Simulation summary

* Ge solute at the Cu(111)∥BLG coincidence-lattice interface, area per solute 0.66 nm², commensurate at 12:13 surface cells, twist angle of 16.1°, in-plane strains of -1.5% and -1.5% in the graphene: rev-vdW-DF2 (remark: the same calculation in r2SCAN missed its lab check; an idealized interface, with no sites tried inside the graphene) Rice-Wang strengthening energy η per solute atom (η < 0 for embrittlement, solute on the graphene side after separation) 3.89 eV
* amorphous In-Ga-Zn-O (In:Ga:Zn = 1:4:1), O atom (bonded to 2 Ga; to 1 In and 2 Ga without the defect; 3.74 Å from the defect) at interstitial H (charge -1; as a hydroxyl; nearest metals Ga at 2.4 Å, Ga at 2.5 Å, In at 2.5 Å, Ga at 3.3 Å and Ga at 3.5 Å): HSE06 on r2SCAN geometries (remark: such values missed their lab check; a learned potential made the glass; the structure isn't a minimum in HSE06; metals trap two of the electrons, and in HSE06 such forms are almost never as stable as charge +1; includes a lasting rearrangement of the glass; the sign means little, as η is near 1) nuclear quadrupole coupling constant C_Q of ¹⁷O 5.04 MHz
* ZrHfO₄ (space group #7), titanium–fluorine defect pair (Ti_Hf–F_O), polar orthorhombic phase, Hf and Zr in alternate (001) planes, charge -1, spin 1, on the O site with 2 Hf and 1 Zr at a mean 2.11 Å, about C1 symmetry, nucleus: O with 1 Hf at 2.10 Å, 2 Zr at 2.13 to 2.18 Å and 1 Ti at 2.20 Å, 2.2 Å from the atom with the most spin: DD-PBE0 on HSE06 geometries isotropic ¹⁷O hyperfine constant A_iso 1.26 MHz, uniaxial hyperfine constant b of the oxygen-17 nucleus (A∥ = a + 2b) -1.16 MHz, N↑ − N↓ in the atom's Voronoi cell 0.038 electrons
* pristine Ir(111), B atom (bonded to 3 C, and to 3 Ir of the surface) of intact adsorbed BMe3, adsorbate coverage of 0.98 per nm²: r2SCAN on r2SCAN+rVV10 geometries (remark: at best metastable, as a reacted form is lower) ground-state Bader charge of B 1.80 e, B Bader charge (core-hole state, incl. hole charge) 0.03 e, change in adsorbate Bader electron population from the ground state to the core-hole state (overestimates electron transfer) 0.89
* a-TeO₂, reaction Te-O + NH3 → Te-NH2 + H-O of one molecule with one Te-O bond, minimum from a search over such bonds: rev-vdW-DF2 on r2SCAN+rVV10 geometries (remark: the same calculation in r2SCAN+rVV10 missed its lab check on reaction energies; a learned potential made the glass) net reaction energy E_rxn (reference: molecule in vacuum and empty glass matrix, negative values favorable) -0.26 eV
* reaction Si2H6* → 2 SiH3* on Ru/Si-terminated CsCl-type RuSi(110) precovered with 12.3 F per nm², supercell area of 0.97 nm²: RPBE//rev-vdW-DF2 (remark: not checked against measurements; the surface itself rearranges; the layer rearranges into a lower form than its reference; an adsorbed state may be short-lived; it may split as it lands; the layer has a lower arrangement that the search missed; may include a further rebuilding of the surface) reaction energy for separately adsorbed reactants and products 0.69 eV
* Ga-Zn-O in the amorphous phase (Ga:Zn at. ratio 5:1), O atom (bonded to 3 Ga; 3.43 Å from the defect) at interstitial H (charge -1; as a hydroxyl; nearest metals Ga at 2.5 Å, Ga at 2.8 Å, Ga at 2.8 Å, Ga at 2.8 Å and Zn at 3.2 Å): r²SCAN (remark: not checked against measurements; a learned potential made the glass; metals trap two of the electrons; without the cell's charged background, about 0.2 eV higher per unit of positive charge; with the core hole its sign may differ) initial-state O 1s core-level binding energy shift relative to the O average in the defect-free film -0.14 eV, initial-state chemical shift of the O 1s XPS binding energy from the same atom's defect-free value -0.65 eV
* hydroxylated α-Al2O3(0001), with 15.3 bridging OH per nm², surface O atom (bonded to H and 2 Al, and to W of the adsorbate; donating 2 H bonds to O; level with the adsorbate-free surface's top heavy atom) beside the adsorbed product of the step O-H* + O-WF5* → (O)2WF4* + HF (earlier: WF6 binds at O-H and loses F as HF), coverage 0.73 per nm²: PBEsol ΔSCF on r2SCAN+rVV10 geometries (remark: its lab check passed, but had no case like this; the product may have lower forms) O 1s binding energy (referenced to the vacuum level of the adsorbate-free surface, calibrated to one measured line) 536.11 eV, O 1s core-level shift with respect to the substrate line 1.77 eV
* the aqueous cleavage of the Mo-O bond of MoO2(OH)-OMoO2OH (a cluster model of MoO3) by H2SO4, 3 further explicit waters, etchant at 1 mol/L, its parts already together, a path on which the metal first binds the new group: r2SCAN-D4/SMD//B3LYP-D4 (remark: this method missed its lab check; includes the metal's uptake of water; the metal may hold too few waters; forms with a further bridge, which can be much lower, were left out) ΔGPC relative to isolated reactants (T = 25 °C) 17.4 kJ mol⁻¹
* [Ga(C₆H₁₅NO₃)(H₂O)₅]³⁺(aq), octahedral, singlet, ligand bound by 1 alcohol O, protonated at alcohol O ×2 and amine N; ligand, in any protonation state: triethanolamine: B3LYP-D4/C-PCM with 12 explicit outer waters mean Ga–O bond length (alcohol O of the ligand) 1.891 Å, mean Ga–O(water) bond distance 2.028 Å, H-bond count with outer waters (solute as donor) 10, no. of H-bonds accepted from outer H₂O 5
* α-cristobalite SiO2(101) with 4.9 single silanols per nm², reaction O-H* + Ni(iPr-amd)2 → O-Ni(iPr-amd)* + HiPr-amd (first ligand exchange; iPr-amd = N,N'-diisopropylacetamidinato), 1.63 nm² cell: r2SCAN+rVV10 (remark: the saddle covers only part of the step) qB(reacting Ni, TS) 0.94 e
* Ge-H bond oxidation by H₂O₂ with HF in aqueous solution, Ge(SiH₃)₃-H cluster model of SiGe, extra explicit H2O: 3, etchant: 1 M and preassociated, oxidation: single-step: r2SCAN-D4/SMD//B3LYP-D4 (remark: this method missed its lab check; the change with temperature is unreliable; B3LYP-D4 and ωB97M-V disagree, so the saddle may be misplaced; ωB97M-V's barriers for Ge and SiGe are far above those from measured etch rates) lg(k/s⁻¹) per bond from Eyring theory at 80 °C and c(preassociated etchant) = 1 mol/L -0.2
* wurtzite AlN, vacancy–silicon defect pair (V_N–Si_Al), μ_tot(q = -1) = 1 μB, μ_tot(q = -2) = 0 μB, q = -1 in a metastable atomic configuration: HSE (remark: one charge is never the lowest (negative U); such values missed their lab check) 0 K emission peak width (FWHM) for capture of a VBM hole by the -2 charge state 0.50 eV
* o-phase Hf₀.₅Zr₀.₅O₂(100) on an amorphous SiO₂ layer, O atom (bonded to 2 Hf at 2.12 to 2.20 Å and 2 Zr at 2.15 to 2.21 Å; 2.4 Å from the defect's centre; 5.2 Å into the orthorhombic Hf0.5Zr0.5O2 from the interface) at an O vacancy (charge -2; 5.9 Å into the orthorhombic Hf0.5Zr0.5O2 from the interface) in a stack: HSE (remark: one small model of the interface; the alloy is an ordered stand-in) ground-state IAO charge of O -0.77 e
* bare (0001) face of beta-Si₃N₄, surface Si atom (bonded to 3 N, and to N of the adsorbate; 0.3 Å below the adsorbate-free surface's top heavy atom; one of 3 alike) beside intact adsorbed W(NtBu)2(NMe2)2, adsorbate coverage of 0.67 per nm²: r2SCAN+rVV10 (remark: the surface is metastable, as it has a lower form; partly dissociated, with a bond stretched by over 18%) minimum bond distance r_min(Si–N) 1.67 Å, length of the longest silicon–nitrogen bond 1.79 Å, Si–N bond length to the adsorbate 1.79 Å
* adsorbed atomic H on (211)-oriented rhodium precovered with 1.7 × 10¹⁴ EtCp ligands/cm², supercell area of 1.78 nm²: RPBE//rev-vdW-DF2 (remark: the same calculation in rev-vdW-DF2 missed its lab check on clean surfaces) formation energy E_f with respect to gaseous H₂ -0.34 eV
* cubic HfN (space group #225), one He atom captured by the N monovacancy, He adjacent to 3 Hf and 3 N, E_f(vacancy) included, reference states: He gas for the solute, pure N for the removed atom: RPBE on rescaled r2SCAN geometries (remark: not checked against measurements) heat of solution without zero-point correction 6.30 eV, ZPE-corrected solution energy (ZPE from r2SCAN) 6.41 eV
* θ-TaN(0001), with a full layer of NH in the places of the next N, Si atom (in C3H9Si; bonded to 3 C, and to N of the surface) of the adsorbed product of the step N-H* + SiMe3(NMe2) → N-SiMe3* + HNMe2, adsorbate coverage of 1.12 per nm²: r2SCAN on r2SCAN+rVV10 geometries (remark: an idealized termination; the program warned about the relaxation's electronic state; the product may have lower forms) ground-state Bader charge of Si 2.85 e
* 4H-SiC, defect pair of a vanadium atom occupying a silicon lattice site and a fluorine atom occupying a carbon lattice site, energetically preferred configuration in each charge state: HSE (remark: not checked against measurements) formation energy change ΔE_form of the defect in charge state 0 for a -1.5% hydrostatic change in cell volume 198 meV, formation energy change ΔE_form of the defect in charge state 0 for a +1.5% hydrostatic change in cell volume -201 meV, formation energy at -2% (001) biaxial strain relative to the unstrained crystal, q = 0 37 meV, formation energy at +2% (001) biaxial strain relative to the unstrained crystal, q = 0 -217 meV, formation enthalpy change of the defect in charge state 0 with uniaxial loading along [100] to -1% strain, preferred orientation -77 meV, formation enthalpy change of the defect in charge state 0 with uniaxial loading along [100] to +1% strain, preferred orientation -79 meV
* alpha-AlF3 (space group R-3c), Bi on Al's site: HSE (remark: the carriers may be the host's own; a charge may not be stable) most positive stable charge 2 e
* O vacancy with 2 added H atoms near the monoclinic HfO₂(001)/amorphous SiO₂ interface, 5.9 Å inside the m-HfO₂ layer, measured from interface 1: HISS (remark: one site in one model; the passivant doesn't stay bonded at the defect; not checked against measurements) binding energy (positive if bound) relative to 2 free H atoms (Fermi level at the VBM of monoclinic HfO2) 10.70 eV
* m-HfO₂, niobium–indium defect pair (Nb_Hf–In_Hf), charge -1, spin 1/2, about C1 symmetry, nucleus: Hf with 7 O at 2.05 to 2.25 Å, 3.4 Å from the atom with the most spin: DD-PBE0 on HSE06 geometries (remark: hardly checked against measurements for such a metal; the isotropic part lacks core polarization) ¹⁷⁷Hf isotropic hyperfine parameter a_iso 5.46 MHz, ¹⁷⁷Hf anisotropic hyperfine parameter b (A∥ = a + 2b) 0.53 MHz
* monoclinic ZrO2 (space group P21/c), Si on Zr's site next to Ta on Zr's site, charge 0, spin 1/2, about C1 symmetry: DD-PBE0 on HSE06 geometries (remark: this charge is never the stable one) total spin-up minus spin-down population of the O atoms 0.34 electrons, total spin-up minus spin-down population of the Si atoms 0.60 electrons, total spin-up minus spin-down population of the Ta atoms 0.01 electrons, total spin-up minus spin-down population of the Zr atoms 0.05 electrons
* gas-phase ion-pair formation e⁻ + Sn(OEt)4 → Sn(OEt)3⁻ + OEt⁺ (rearranged) + e⁻: PBE0-D3(BJ)//ωB97X-D3(BJ) (remark: not checked against measurements) reaction threshold energy from thermochemistry at 0 K 6.33 eV
* ScCl₃ + HBr → ScBrCl₂ + HCl (gas-phase protonolysis): collision-limit rate theory on CCSD(T)//ωB97X-D3(BJ) (remark: the same calculation in ωB97M-V missed its lab check on rates; no saddle was found, and the real rate may be far lower) common logarithm of an upper bound on the second-order rate coefficient in cm³ molecule⁻¹ s⁻¹ at 100 °C in the infinite-pressure limit -9.6, common logarithm of an upper bound on the second-order rate coefficient in cm³ molecule⁻¹ s⁻¹ at 200 °C in the infinite-pressure limit -9.5, common logarithm of an upper bound on the second-order rate coefficient in cm³ molecule⁻¹ s⁻¹ at 300 °C in the infinite-pressure limit -9.5, common logarithm of an upper bound on the second-order rate coefficient in cm³ molecule⁻¹ s⁻¹ at 400 °C in the infinite-pressure limit -9.5
* O vacancy near the interface between amorphous Al₂O₃ and monolayer MoS₂, Al₂O₃ on top, 1.5 Å inside amorphous Al₂O₃ from interface 1, site coordinated by 3 Al, Fermi level at the valence band maximum of single-layer MoS₂, relative to O₂ molecules: HISS (remark: one site in one model; not checked against measurements) E_f (q = 0) 6.53 eV
* cubic Cu (space group #225), Ta-S complex formed by replacing two Cu atoms with one Ta and one S, 4.56 Å pair in a 108-site cell, parent sites 4.37 Å apart, 2 host atoms common to both first shells: r²SCAN shortest sulfur-copper distance 2.44 Å, off-center displacement of S 0.17 Å
* amorphous In-Ga-Zn-O (In:Ga:Zn = 3:2:1), Ga atom (bonded to 4 O; 3.55 Å from the defect) at interstitial H (charge -1; as a hydroxyl; nearest metals In at 2.4 Å, Zn at 2.4 Å, In at 2.5 Å, Ga at 2.6 Å and In at 3.1 Å): r²SCAN (remark: such values missed their lab check; a learned potential made the glass; metals trap two of the electrons, and in HSE06 such forms are almost never as stable as charge +1) ⁷¹Ga quadrupolar coupling constant C_Q 21.2 MHz, asymmetry parameter of the nuclear quadrupole interaction 0.73
* wurtzite GaN (space group #186), molybdenum atom occupying a gallium lattice site, charge +2, spin 1/2, about Cs symmetry, nucleus: Mo with 4 N at 1.90 to 1.93 Å, part of the defect and with the most spin: r2SCAN on HSE06 geometries (remark: not checked against measurements) quadrupole coupling constant e²qQ/h of ⁹⁵Mo -5.67 MHz
* W (space group #229), ordered substitutional alloy with Ni occupying 1/16 of the W sites, neutral W₁₅Ni supercell, space group Pm-3m, uniaxial tension along [100], transverse stresses relaxed: r²SCAN strain energy at 13.5% tensile strain 219.8 meV atom⁻¹, strain energy at 15% tensile strain 254.6 meV atom⁻¹, strain energy at 17.5% tensile strain 309.4 meV atom⁻¹
* gas-phase dissociative ionization e⁻ + Hf(EtCp)(NMe2)2 → Hf(EtCp)(NMe2) + NMe2⁺ (rearranged) + 2 e⁻: PBE0-D3(BJ)//ωB97X-D3(BJ) (remark: not checked against measurements) reaction threshold energy from thermochemistry at 0 K 9.82 eV
* surface reaction Si₃H₈* → SiH₃SiHSiH₃* + H* over IrSi(011), Si-terminated, axes b < a < c, with a preadsorbed F density of 5.1 per nm², supercell area of 1.57 nm²: rev-vdW-DF2 (remark: this method missed its lab check on clean surfaces' barriers; the saddle is mainly another motion than the bond's breaking; the clean surface's value is doubtful) ΔEa,app (covered − clean), with gas-phase reference states -0.27 eV